Tl5Br3I2 (space group #12) / GGA-PBEsol / bulk modulus B0: 17 GPa